First-principles data

Within rev-vdW-DF2, the reaction ZrI3* → ZrI2* + I* on Al-terminated D023-ZrAl3(110) is found to have a Zr-I distance in the transition state (breaking bond) of 3.63 Å, a magnitude of the transition state's imaginary frequency (rigid slab) of 22 cm-1, a net Bader charge on the adsorbate in the transition state of -0.83 e and a zero-point correction to the forward barrier of 0.00 eV.